{"compound": "SnSi3CGe3", "space_group": "Cm, No. 8", "method": "SevenNet-0 (machine-learned potential)", "bulk modulus [GPa]": 70}
{"compound": "In2Al2P3As", "space_group": "Pmm2, No. 25", "method": "GFN1-xTB (tight binding)", "bulk modulus [GPa]": 68}
{"compound": "Pb3S2Se", "space_group": "Immm", "method": "PBEsol", "bulk modulus [GPa]": 58}
{"compound": "Hg4TeSe3", "space_group": "P-43m, No. 215", "method": "PET-OMat-S+D3(BJ) (machine-learned potential)", "bulk modulus [GPa]": 43}
{"compound": "CuAg3Br4", "space_group": "P-43m", "method": "AM05", "bulk modulus [GPa]": 34}
{"compound": "In3PSb2", "space_group": "Imm2", "method": "PET-OMat-S (machine-learned potential)", "bulk modulus [GPa]": 43}
{"compound": "Si3C5", "space_group": "P-43m, No. 215", "method": "revPBE", "bulk modulus [GPa]": 232}
{"compound": "NaLiCl2", "space_group": "P4/mmm, No. 123", "method": "LDA", "bulk modulus [GPa]": 36}